compound  system  functional  remark  result
initially clean α-Al<sub>2</sub>O<sub>3</sub>(0001) slab in which 5.1 oxygen atoms per nm² have each been exchanged for 2 F  1.37 nm² surface cell  r2SCAN+rVV10  -  avg. Bader partial charge, added F on 2 Al -0.90 e; mean F-Al bond distance for added F coordinated to 2 Al 1.828 Å
(-111) surface of monoclinic HfO<sub>2</sub>, bare at first, after ligand exchange of 6.9 O per nm² at a ratio of 2 Br per O  1.31 nm² surface cell  r2SCAN+rVV10  a rebuilt layer, which a real surface needn't reach  avg. Bader partial charge, added Br on 1 Hf -0.54 e; mean Br-Hf bond distance for added Br coordinated to 1 Hf 2.467 Å
initially bare AlN(10-10), after adsorbing 2.2 HF per nm²  0.93 nm² cell  r2SCAN+rVV10  -  avg. Bader partial charge, added F on 1 Al -0.90 e; mean F-Al bond distance for added F coordinated to 1 Al 1.675 Å
initially bare Ge(100), with buckled dimers (p(2×2)), after adsorbing 6.3 HBr per nm²  1.28 nm² cell  r2SCAN+rVV10  a rebuilt layer, which a real surface needn't reach  avg. Bader partial charge, added H on 1 Ge -0.27 e; mean H-Ge bond distance for added H coordinated to 1 Ge 1.522 Å